Simulation summary

formula  symmetry  case  method  remark  result
columbite-type magnesium metavanadate  -  oxygen-site vacancy (v(O)), 8d site (0.08, 0.12, 0.6)  r²SCAN with HSE06 band edges  further charges may be stable  E_ZPL (hole capture, initial charge +1) 2.57 eV; dFC (hole capture, initial charge state +1) 0.79 eV; mean phonon energy of the q → q + 1 hole-capture transition with q = +1 74 meV; HR factor S, lower limit (h⁺ capture, charge state +1) 10.6; classical barrier height Eb for nonradiative h⁺ capture at q = +1 1.01 eV; emission peak energy for radiative hole capture in charge state +1 1.78 eV
Sr6ZrO8 (strontium zirconium oxide)  Fm-3m, No. 225  chlorine-on-oxygen substitution (Cl(O)), atomic position 24e: 0.21, 0, 0  r²SCAN with HSE06 band edges  further charges may be stable  E_ZPL (hole capture, initial charge 0) 4.79 eV; dFC (hole capture, initial charge state 0) 1.19 eV; mean phonon energy of the q → q + 1 hole-capture transition with q = 0 57 meV; HR factor S, lower limit (h⁺ capture, charge state 0) 20.8; classical barrier height Eb for nonradiative h⁺ capture at q = 0 2.71 eV; emission peak energy for radiative hole capture in charge state 0 3.60 eV
tritin tetraoxide  P42/mbc, No. 135  interstitial hydrogen (H(i))  r²SCAN with HSE06 band edges  -  E_ZPL (hole capture, initial charge -1) 1.31 eV; dFC (hole capture, initial charge state -1) 0.62 eV; mean phonon energy of the q → q + 1 hole-capture transition with q = -1 42 meV; HR factor S, lower limit (h⁺ capture, charge state -1) 14.9; classical barrier height Eb for nonradiative h⁺ capture at q = -1 0.19 eV; emission peak energy for radiative hole capture in charge state -1 0.69 eV
Be2Sn2As3P  C2  O on As's site, site 4c at 0.25 0.74 0.7  r²SCAN with HSE06 band edges  further charges may be stable  E_ZPL (hole capture, initial charge -2) 1.13 eV; dFC (hole capture, initial charge state -2) 0.15 eV; mean phonon energy of the q → q + 1 hole-capture transition with q = -2 33 meV; HR factor S, lower limit (h⁺ capture, charge state -2) 4.5; classical barrier height Eb for nonradiative h⁺ capture at q = -2 1.62 eV; emission peak energy for radiative hole capture in charge state -2 0.98 eV